Fe1 Ge2 Na1 O6 (C2/c, monoclinic) by WC (remark: not the ground state) → net magnetic moment μ 0.50 μB/atom
Ba2LaFeO6 (Fm-3m) by HLE16 (remark: not the ground state) → net magnetic moment μ 0.30 μB/atom
Fe2 O7 P1 V1, (010)-oriented slab, thickness ≈ 8 Å, indexed as {11-20} in the underlying hexagonal cell, S substituted for the outermost O by HSE06 → net magnetic moment μ 0.73 μB/atom
Co4 Rh3 (R3m, rhombohedral), (11-20) face, thickness t = 3.9 Å by r2SCAN → net magnetic moment μ 1.69 μB/atom
Al1 Cu3 Ti2 (P6_3/mmc, hexagonal), (10-10) face, thickness t = 4.3 Å by PBEsol → net magnetic moment μ 0.37 μB/atom
Co1 Sb2 Sm1 (P4/nmm, tetragonal), (101) face, thickness t = 7.8 Å by PBEsol → net magnetic moment μ 1.44 μB/atom
Ce1 Cl1 Te1 (P4/nmm, tetragonal), (100) face, thickness t = 6.6 Å by PBEsol+SOC → net magnetic moment μ 0.32 μB/atom
Ce2 S3, (001)-oriented slab, t ≈ 8 Å, outermost S atoms replaced with Te by r2SCAN → net magnetic moment μ 0.40 μB/atom
Fe5 Ga1 (Cmmm, orthorhombic) by HSE06 → net magnetic moment μ 2.34 μB/atom
Co4PtNi8 (C2/m), (110) surface, 9.6 Å film by r2SCAN → net magnetic moment μ 1.10 μB/atom
Co2 Fe3 Ni2 (R3m, rhombohedral) by LDA → net magnetic moment μ 1.69 μB/atom
F5 Rb2 Ti1 (Immm, orthorhombic), (010) face, thickness t = 15.8 Å by r2SCAN+D3(BJ)-ATM → net magnetic moment μ 0.12 μB/atom
Co3 Cu3 Pt1 (R3m, rhombohedral), (11-20) face, thickness t = 3.8 Å by r2SCAN → net magnetic moment μ 0.90 μB/atom
hexagonal FeGe (P6/mmm, hexagonal), (10-11) face, thickness t = 7.7 Å by HSE12s → net magnetic moment μ 1.36 μB/atom
La3IrO7 (Cmcm) by LDA → net magnetic moment μ 0.14 μB/atom
Al1 Mn2 O6 (P-31m, trigonal) by PBEsol → net magnetic moment μ 0.56 μB/atom
Cu2 Eu1 Si2 (I4/mmm, tetragonal) by PBEsol+SOC → net magnetic moment μ 1.32 μB/atom
Al1 Fe3 Si2 (P4/mmm, tetragonal), (110) face, thickness t = 5.8 Å by r2SCAN (remark: doubtful) → net magnetic moment μ 0.70 μB/atom
Gd1 O2 Rb1 (R-3m, rhombohedral), (11-20) face, thickness t = 5.3 Å by r2SCAN → net magnetic moment μ 1.75 μB/atom
Al6 Co2 Ni3 Ru1 (Pmm2, orthorhombic) by HSE06 → net magnetic moment μ 0.14 μB/atom
Se2 V1 (R3m, rhombohedral) by LDA → net magnetic moment μ 0.24 μB/atom
Ga2 Ni1 Rh3 (P-3m1, trigonal), (11-20) face, thickness t = 4.2 Å by HSE06 → net magnetic moment μ 0.33 μB/atom
Co2 Fe1 Ni1 (R3m, rhombohedral), (11-20) face, thickness t = 6.2 Å by BLYP → net magnetic moment μ 1.69 μB/atom
Ag1 O6 V2 (P-1, triclinic), (100) face, thickness t = 13.8 Å by PBEsol → net magnetic moment μ 0.08 μB/atom